DFT results

With r²SCAN, we obtain for RuHfZnO6 (Pnc2, no. 30) (remark: the magnetic order is undecided) a largest local moment of 1.26 μB, a magnetization of 0.23 T, a spin polarization ratio at the Fermi energy (absolute value) of 100 % and a magnetic energy difference ΔE = E_other − EFM (lowest-energy other order) of 4 meV per magnetic atom.
Calculations on lithium tetraiodoindate (P21/c, no. 14) with r2SCAN+rVV10 yield a compression modulus of 12 GPa.